Formula, System, Theory, Remark, Intensity-weighted average harmonic wavenumber [cm⁻¹]
α-cristobalite SiO2(101) with 4.9 single silanols per nm², "band of the umbrella of CH3 bonded to Si (3 modes per cell) at the reacting site before the step O-SiMe3* + WF6 → O-WF5* + SiMe3F (earlier: SiMe3(NMe2) binds at O-H and loses NMe2 as HNMe2), 1.6 nm² cell", rev-vdW-DF2, such values missed their lab check in r2SCAN+rVV10, 1243